Simulation summary

compound; system; functional; remark; shortest bond length between an N atom of the adsorbate and an Zn atom of the surface [Å]; largest N-H bond length change, adsorbed minus free molecule [Å]
NH2 on wurtzite ZnO(0001) fluorinated with 5.6 nm⁻² bridging F; 0.92 intact molecules per nm²; r²SCAN+rVV10; "the gap nearly closes, so it's sensitive to the cell and method; the slab has an unscreened polarization field"; 2.04; -0.006